r²SCAN predicts that La₂AgAl₅ (Cmcm) has a unscreened plasma energy of free electrons of 2.67 eV, a least unscreened plasma energy over polarisations of 1.78 eV, a lowest plasmon of 12.85 eV, a plasmonic quality −ε1/ε2 at 633 nm of 0.16, a sunlight absorbed by an opaque piece of 38 % and a daylight through a 10 nm film of 19 %.
r²SCAN gives Li₂CdGeO₄ (Pmn2₁) an electron mass (along a) of 0.33 m_e, an electron mass (along c) of 0.39 m_e and an electron mass (along b) of 0.41 m_e.